DFT results

formula & symmetry & method & avg. Im ε$_{inter}$ for λ from 800 to 2500 nm \\
\hline
Ag$_5$Au$_6$Al & #65 & r2SCAN & 24 \\
BaRu2C2 & Fddd & r2SCAN & 19 \\